Calculated properties

r2SCAN gives a neutral interstitial Ar atom (Arᵢ) in YAlSi (I4₁md, tetragonal) (30 atoms per supercell) a DOS near E_F (about ±0.4 eV) of 0.309 states/eV per atom.